A neutral Mo vacancy in VMo2NbO8 (space group Cmmm) (24-atom cell, from the pure elements) was studied in DFT-PBEsol (remark: not the ground state; doubtful), where its E<sub>form</sub> equals 3.20 eV.
V<sub>P</sub>[0] in BaCo<sub>2</sub>O<sub>8</sub>P<sub>2</sub> (space group P-3, No. 147) (cell size N<sub>atoms</sub> = 39) was studied in DD-RSH-CAM, where its calculated largest spacing between adjacent energy levels near the Fermi level equals 4.473 eV, its calculated energy gap between occupied and unoccupied states equals 4.473 eV, its total spin magnetic moment of the cell equals 23 μ_B and its highest spin magnetic moment among all atomic sites equals 3.152 μ_B.
The (10-10) surface of Mn2AlO6 (space group P-31m) (16.3 Å film) was studied in DFT-r2SCAN, where its density of states within about 0.2 eV of the Fermi energy equals 0.391 states/eV per atom, its near-E<sub>F</sub> spin polarization equals 99.96 % and its highest spin magnetic moment among all atomic sites equals 2.498 μ_B.
A (101)-oriented surface of ordered Rb<sub>2</sub>S<sub>0.5</sub>Se<sub>0.5</sub> (space group P4/mmm, No. 123) (film 13.5 angstroms in thickness) was studied in DFT-r2SCAN, where its specific surface energy equals 0.17 J m⁻².
Within DFT-HSE06, Cd<sub>Ga</sub> (site 6 of 8) in ordered GaP<sub>0.75</sub>As<sub>0.25</sub> (space group R3m, No. 160) (1/24 substitution) is found to have an energy of substitution of 1.82 eV.
Hg<sub>Zn</sub>[0] (site 1 of 5) in HgSe<sub>6</sub>Zn<sub>5</sub> (space group P1, No. 1) (24-atom supercell, elemental reference states) was studied in DFT-r2SCAN, where its E<sub>form</sub> equals 1.30 eV.
A (110)-oriented surface of AgGaInLa (space group F-43m, No. 216) (film 12.6 angstroms in thickness) was studied in DFT-PBEsol, where its electron work function equals 3.73 eV.
Cs<sub>Ba</sub> (7-fold site) in Ba<sub>3</sub>O<sub>6</sub>V (space group Cmc2<sub>1</sub>, No. 36) (x_Cs = 8.33%) was studied in DFT (LDA) (remark: doubtful: the cells may differ in a second way, such as a distortion that only some of them made, so their differences needn't come from the stated change), where its total spin magnetic moment of the cell equals 0.186 μ_B.
Within r²SCAN+SOC, V<sub>Cu</sub>[0] in CuPtZr<sub>4</sub> (space group P4/mmm, No. 123) (cell size N<sub>atoms</sub> = 24) is found to have a density of states within about 0.4 eV of the Fermi energy of 0.720 states/eV per atom.
Within DFT-r2SCAN, a neutral Mo vacancy (site 2 of 2) in MoN (space group P63/mmc) (32-atom cell) is found to have a density of states within about 0.4 eV of the Fermi energy of 0.383 states/eV per atom.
V<sub>S</sub>[0] (site 1 of 4) in Cd<sub>3</sub>S<sub>2</sub>Te (space group Cm, No. 8) (36-atom supercell, elemental reference states) was studied in rev-vdW-DF2 (remark: doubtful: it includes the strain energy of another functional's geometry), where its E<sub>form</sub> equals 2.65 eV.
Within DFT-PBEsol, Cu<sub>2</sub>GeMgO<sub>4</sub> (space group I-4, No. 82) is found to have a volume per atom of 11.7 Å³/atom.
Within DFT-r2SCAN, a (10-10)-oriented surface of D019 InTi<sub>3</sub> (space group P6<sub>3</sub>/mmc, No. 194) (film 15.2 angstroms in thickness) is found to have an electron work function of 4.22 eV.
Within DFT-PBEsol, AuSb (space group P2<sub>1</sub>/m, No. 11) is found to have a volume per atom of 21.8 Å³/atom.
Within DFT-r2SCAN, La<sub>3</sub>Ni<sub>8</sub>Y (space group Cm, No. 8) is found to have a lattice parameter a of 8.897 Å, a b-axis lattice constant of 5.136 Å and a lattice parameter c of 8.900 Å.
PtCo5Al6 (space group Cmmm) was studied in optB88-vdW, where its density of states within about 0.4 eV of the Fermi energy equals 0.513 states/eV per atom, its near-E<sub>F</sub> spin polarization equals 18.02 % and its highest spin magnetic moment among all atomic sites equals 0.288 μ_B.